{"compound": "titanium chromium oxide TiCrO3", "space_group": "R-3, #148", "method": "LDA", "average DOS within approximately ±0.2 eV of the Fermi level [states/eV per atom]": 0.373, "spin polarisation near the Fermi level [%]": 19.53, "maximum spin magnetic moment on a single atom [μB]": 1.995}
{"compound": "strontium titanium chromium oxide Sr2TiCrO6", "space_group": "P4/mmm, #123", "method": "PBE", "average DOS within approximately ±0.2 eV of the Fermi level [states/eV per atom]": 0.322, "spin polarisation near the Fermi level [%]": 99.86, "maximum spin magnetic moment on a single atom [μB]": 1.853}
{"compound": "indium gallium nitride InGa3N4", "space_group": "Pm-3m, #221", "method": "PBE", "remark": "doubtful", "average DOS within approximately ±0.2 eV of the Fermi level [states/eV per atom]": 0.083}
{"compound": "V2Ir3Cu3 intermetallic", "space_group": "P-4m2, #115", "system": "under 20 GPa pressure", "method": "MS2", "average DOS within approximately ±0.2 eV of the Fermi level [states/eV per atom]": 0.886}
{"compound": "face-centered cubic elemental cadmium", "method": "AM05", "average DOS within approximately ±0.2 eV of the Fermi level [states/eV per atom]": 0.356}
{"compound": "tin germanide Sn3Ge2", "space_group": "P4/mbm, #127", "method": "TPSS", "remark": "doubtful", "average DOS within approximately ±0.2 eV of the Fermi level [states/eV per atom]": 0.522}
{"compound": "gold", "space_group": "Fm-3m, #225", "method": "r2SCAN", "average DOS within approximately ±0.2 eV of the Fermi level [states/eV per atom]": 0.265, "average Fermi velocity [10⁵ m/s]": 14.37, "Drude ħω_p (rms average over x, y and z) [eV]": 9.269, "directionally averaged resistivity–mean free path product [10⁻¹⁶ Ω m²]": 8.337, "lab value": "plasma energy = 9 eV"}
{"compound": "zirconium lead carbide ZrPb3C4", "space_group": "Pm, #6", "system": "under 3 GPa pressure", "method": "r2SCAN+rVV10", "average DOS within approximately ±0.2 eV of the Fermi level [states/eV per atom]": 0.239}
{"compound": "molybdenum platinum silicide MoPtSi", "space_group": "I4mm, #107", "system": "lattice fixed to that of MoGeSi", "method": "LAK", "average DOS within approximately ±0.2 eV of the Fermi level [states/eV per atom]": 0.773, "average Fermi velocity [10⁵ m/s]": 4.205}
{"compound": "Ni4CuIn5 intermetallic", "space_group": "P4/m, #83", "method": "LDA", "average DOS within approximately ±0.2 eV of the Fermi level [states/eV per atom]": 0.347}
{"compound": "Mn3FeGe4", "space_group": "R3", "system": "at 6 GPa", "method": "LAK", "average DOS within approximately ±0.2 eV of the Fermi level [states/eV per atom]": 0.410, "spin polarisation near the Fermi level [%]": -8.28, "maximum spin magnetic moment on a single atom [μB]": 2.763}
{"compound": "Hf5CN4", "space_group": "C2/m", "system": "-1.5% uniaxial strain along [010]", "method": "PBEsol", "average DOS within approximately ±0.2 eV of the Fermi level [states/eV per atom]": 0.274}
{"compound": "CuFeSe2", "space_group": "P3m1", "method": "MS2", "average DOS within approximately ±0.2 eV of the Fermi level [states/eV per atom]": 1.048, "average Fermi velocity [10⁵ m/s]": 1.877, "spin polarisation near the Fermi level [%]": -44.13, "maximum spin magnetic moment on a single atom [μB]": 3.400}
{"compound": "α-elemental tin", "method": "LDA", "average DOS within approximately ±0.2 eV of the Fermi level [states/eV per atom]": 0.107}
{"compound": "PtCu4", "space_group": "R-3m", "method": "AM05", "average DOS within approximately ±0.2 eV of the Fermi level [states/eV per atom]": 0.339}
{"compound": "AgCu2In", "space_group": "F-43m", "method": "r2SCAN+rVV10", "average DOS within approximately ±0.2 eV of the Fermi level [states/eV per atom]": 0.254, "average Fermi velocity [10⁵ m/s]": 13.48}